Calculated properties

Q: What does ωB97M-V//ωB97X-D3(BJ) give for gaseous InCl2(hmds) (name: (bis(trimethylsilyl)amido)dichloroindium)?
A: The cation relaxation energy (E_relaxed − E_neutral geometry) is -0.59 eV and the energy of the optimised anion relative to the vertically formed anion is -1.75 eV.

Task: estimate the ωB97M-V//ωB97X-D3(BJ) result for gaseous FeCpEt(CO)2 (name: dicarbonyl(cyclopentadienyl)(ethyl)iron).
Answer: cation relaxation energy (E_relaxed − E_neutral geometry) -0.33 eV

Q: What does ωB97M-V//ωB97X-D3(BJ) give for gaseous LaH(iPr)2 (name: hydridodiisopropyllanthanum)?
A: The cation relaxation energy (E_relaxed − E_neutral geometry) is -0.80 eV and the ΔE for anion relaxation from the neutral geometry to a rearranged structure is -0.18 eV.

Task: estimate the ωB97M-V//ωB97X-D3(BJ) result for gaseous BCpMe2 (name: (cyclopentadienyl)dimethylborane).
Answer: cation relaxation energy (E_relaxed − E_neutral geometry) -0.32 eV